compound & system & theory & remark & result \\
\hline
free-standing ZrO₂ slab (parent phase: tetragonal P42/nmc, orientation: (001), cation layers: 6) & indexed in a 3.6 × 3.6 × 5.2 Å basis, double-sided replacement of oxygen with NH, 2 per side per 26 Å² cell & r²SCAN+rVV10 & not checked against measurements; sensitive to the arrangement of H & size of the vacuum-level shift from one face to the other 0.00 eV; ionisation energy change ΔIE from the bare film (bulk band-edge reference, two-face average) -1.96 eV \\
a free-standing (101) film of 5 cation layers cut from tetragonal (P42/nmc) HfO2 & indexed on a 3.6 × 3.6 × 5.2 Å cell, with 4 × (O replaced by NH) on each face per 45 Å² cell & PBEsol on r²SCAN+rVV10 geometries & not checked against measurements; it may have no barrier to the lower form; sensitive to the arrangement of H; only metastable & size of the vacuum-level shift from one face to the other 0.01 eV \\
nonpolar o-phase (Pbcn) Hf₀.₅Zr₀.₅O₂ (100) film with 6 layers of metal ions and vacuum on both sides & hkl relative to a 4.9 Å × 5.7 Å × 5.2 Å cell, alternating Hf and Zr cation planes, each surface covered with 2 H₂O per 30 Å² cell & PBEsol on r²SCAN+rVV10 geometries & not checked against measurements; sensitive to the arrangement of H & size of the vacuum-level shift from one face to the other 0.00 eV \\